Compound, Symmetry, Theory, Remark, Result
AgZnSn, I4/mmm, r²SCAN, -, maximum ρλ over the transport axes 15.5 ×10⁻¹⁶ Ω m²
ScGe2, I41/amd, r²SCAN, "metallic, and in good metals electrons carry most of the heat", electronic heat conductivity λe at 300 K by the Wiedemann–Franz–Lorenz law 30 W/m-K; bulk/shear modulus ratio 1.43; speed of sound (longitudinal) 5.40 km s⁻¹; transverse elastic wave velocity vt 3.25 km s⁻¹; vm 3.59 km s⁻¹; Debye temperature 405 K; minimum lattice thermal conductivity 0.95 W/m-K
TlCdPaBr6, P-31c, r²SCAN+rVV10, -, magnetic moment per atom 0.22 μ_B/atom
Pd3V2S8, P-3m1, r²SCAN+rVV10, -, compression modulus 21 GPa